Task: estimate the transition-state theory on r2SCAN+rVV10 (no better than guessing on published processes) result for the initial uptake of HfCl4 after the inhibitor aniline (100 Pa; a full layer wherever it stays) on (100)-oriented Cu2O carrying 5.6 OH/nm² in bridge sites (simulating copper's native oxide) relative to an amorphous SiO2 substrate carrying 4.1 OH/nm² (10 Pa precursor partial pressure) (remark: this method missed its lab check on sticking probabilities; first steps on ideal surfaces, not a film's selectivity; one patch of a glass that a learned potential made; the limits are for a further step that takes 1 s or no time; the slab has a lower form; this approach missed its lab check on selectivity).
Answer: lower limit of log10 of the uptake rate on oxidised Cu over that on SiO2 at 150 °C -20.1, lower limit of log10 of the uptake rate on oxidised Cu over that on SiO2 at 250 °C -17.0, lower limit of log10 of the uptake rate on oxidised Cu over that on SiO2 at 350 °C -14.9, upper bound on log10(r_ox-Cu/r_SiO2) at 150 °C -15.4, upper bound on log10(r_ox-Cu/r_SiO2) at 250 °C -13.2 and upper bound on log10(r_ox-Cu/r_SiO2) at 350 °C -11.7